Computed values

According to r2SCAN shifted to the HSE06 gap, TlBa2ReO6 (R-3) has a calculated absorption threshold measured from the band-gap energy of 0.00 eV, a direct optical absorption onset E_onset at 10 μm⁻¹ of 2.61 eV, an α at 589 nm (direct transitions only) of 0.00 per μm and an ideal solar conversion efficiency of a 0.5 micron thick PV cell without phonon-assisted absorption of 16.5 %.